First-principles data

According to r2SCAN+rVV10, monoclinic PdSiSe3 (C2/m, no. 12) has an energy spacing of the two uppermost valence bands of 0.09 eV.